Formula	Case	Theory	Remark	Result
amorphous In-Zn oxide (In:Zn = 5:1)	O atom (bonded to 3 In; 3.87 Å from the defect) at an O vacancy holding two H (charge 0; as two H on metals; the missing O was bonded to 2 In and 1 Zn; nearest metals Zn at 1.9 Å, In at 2.2 Å, In at 2.4 Å, Zn at 3.2 Å and In at 3.4 Å)	HSE06 on r2SCAN geometries	such values missed their lab check; a learned potential made the glass; the structure isn't a minimum in HSE06	¹⁷O quadrupolar coupling constant C_Q 3.19 MHz
monoclinic ZrO₂	substitutional Os impurity at the Zr site, charge -1, spin 1/2, about C1 symmetry, nucleus: Zr with 7 O at 2.04 to 2.29 Å, 3.34 Å from the atom with the most spin	hybrid DFT (HSE06)	-	Voronoi spin population of the atom 0.001 electrons; s-orbital spin population in the atom's PAW sphere 0.002 electrons; integrated d spin density inside the atomic PAW sphere 0.001 electrons